| compound | space group | experimental value | theory | remark | result |
|---|---|---|---|---|---|
| orthorhombic AgSbS2 | Cmc21, No. 36 | - | r²SCAN+rVV10 | - | net moment 0.00 μB/atom |
| tetragonal Ba2RhH4 | I4/mmm, No. 139 | - | r²SCAN+rVV10 | - | spin polarisation of the current, negative for the minority spin 22 %; root-mean-square Fermi velocity 3.99 10⁵ m/s; lowest plasma frequency of any direction 1.18 eV; resistivity times mean free path 34.9 10⁻¹⁶ Ω m²; resistivity times mean free path, along the best axis 26.9 10⁻¹⁶ Ω m²; resistivity times mean free path, along the worst axis 85.6 10⁻¹⁶ Ω m² |
| (HF)3(NF3) | R3 | - | r²SCAN+D3 | - | energy of formation -1.17 eV/atom |
| orthorhombic VMn2B4 | Immm, No. 71 | - | r²SCAN | - | net moment 0.65 μB/atom |
| cubic LaRhH3 | Pm-3m, No. 221 | - | r²SCAN with the coupling to phonons | - | Sommerfeld coefficient γ in r2SCAN 5.84 mJ/(mol K²) |
| orthorhombic LaYB2N2 | Amm2, No. 38 | - | r²SCAN | - | density 5.85 g/cm³; energy above competing phases 142 meV/atom; cohesive energy 6.26 eV/atom; states at Fermi level 0.24 per eV per atom |
| tetragonal ScRhH4 | P4/mmm, No. 123 | - | r²SCAN | - | energy of formation -0.39 eV/atom |
| tetragonal CaGa4 | I4/mmm, No. 139 | - | r²SCAN | - | chroma C* 2; lightness L* 82; yellowness b* -2; least plasma energy over polarisations 2.93 eV; plasmonic quality −ε1/ε2 at 633 nm 0.00; reflectance at 633 nm 58 % |
| cubic MoIrGa | F-43m, No. 216 | - | vdW-DF-cx | - | density 11.68 g/cm³; states at Fermi level 0.098 per eV per atom |
| orthorhombic LiTiON | Pmmn, No. 59 | - | r²SCAN | - | mean electron mass 0.33 m_e |
| orthorhombic CsYCdSe3 | Cmcm, No. 63 | - | r²SCAN+rVV10 | - | hole mass in the heaviest direction 3.53 mₑ; holes' distance to the next band at their edge 0.08 eV; electrons' least distance to the next band, among the states near their edge 0.11 eV; holes' least distance to the next band, among the states near their edge 0.01 eV |
| tetragonal Li3NiH3 | P4/mmm, No. 123 | - | r²SCAN | the magnetic order is undecided | net moment 0.00 μB/atom |
| orthorhombic FePdAs4 | Fdd2, No. 43 | - | r²SCAN+rVV10 | - | calculated band gap 0.09 eV |
| D022 TiAl3 | - | - | r²SCAN, from the Fermi surface | - | mean plasma frequency 4.41 eV |
| orthorhombic NaW3O9 | Cmmm, No. 65 | - | r²SCAN+rVV10 | - | density 7.16 g/cm³; energy above competing phases 4 meV/atom; cohesive energy 6.35 eV/atom; states at Fermi level 0.13 per eV per atom |
| LiCuSb | R-3m | - | r²SCAN | - | density 5.85 g/cm³; energy above competing phases 26 meV/atom; cohesive energy 3.00 eV/atom; states at Fermi level 0.38 per eV per atom |
| cubic Ti2MoGa | Fm-3m, No. 225 | - | r²SCAN | - | density 6.97 g/cm³; cohesive energy 4.84 eV/atom; states at Fermi level 0.65 per eV per atom |
| orthorhombic TlCuTe | Pnma, No. 62 | - | r²SCAN+rVV10 | - | volume 24.1 Å³/atom |
| orthorhombic LaSnH | Cmcm, No. 63 | - | r²SCAN | - | volume 21.3 Å³/atom |
| FeGe | C2/m | - | r²SCAN, from the Fermi surface | - | mean plasma frequency 4.48 eV |
| vacancy-ordered double perovskite Cs2TeCl6 | Fm-3m, No. 225 | - | the Bethe-Salpeter equation (on r²SCAN's bands) | - | binding energy of the lowest singlet exciton by the Bethe-Salpeter equation 0.845 eV; height of the first bright exciton above the lowest singlet 0.000 meV; total oscillator strength of the first bright exciton 1.40 per nm³; height of the lowest singlet exciton above the lowest triplet 1052.9 meV |
| orthorhombic SrB4O7 | Pmn21, No. 31 | - | at 0 K, r²SCAN | - | largest clamped Pockels coefficient r 0.82 pm/V; clamped n³r in the best direction 4.3 pm/V; largest clamped n³r over the permittivity along the field 0.46 pm/V |
| hexagonal Ba2AuPF2 | P63/mmc, No. 194 | - | HSE | - | calculated band gap 0.45 eV |
| tetragonal Li2PdH4 | I41/acd, No. 142 | - | r²SCAN+rVV10 | - | energy of formation -0.35 eV/atom |
| Sm3SnC | Pm-3m | - | PBEsol, Reuss's bound at 300 K | - | Reuss bulk modulus at 300 K by PBEsol 79 GPa |
| trigonal Sc2Ir3Al | P-3m1, No. 164 | - | r²SCAN | - | volume 15.5 Å³/atom |
| AgF | F-43m | AgF (Fm-3m): density 7.076 g/cm³ (293 K), cohesive energy 571 kJ/mol (heats of formation) | r²SCAN | - | density 5.50 g/cm³; cohesive energy 2.88 eV/atom |
| trigonal NaCaYF6 | P3, No. 143 | - | G0W0 with spin-orbit coupling | - | calculated band gap 12.13 eV |
| tetragonal Zn2TeSe | I-42d, No. 122 | - | r²SCAN+rVV10 | - | volume 25.1 Å³/atom |
| tetragonal K2CaTiO4 | I-4, No. 82 | - | r²SCAN | - | energy above competing phases 61 meV/atom |
| LiCa3NbN4 | P-1 | - | r²SCANh | - | energy of formation -1.21 eV/atom |
| Nd3HfAs5 | P63/mcm | - | r²SCAN+rVV10 | - | volume 22.8 Å³/atom |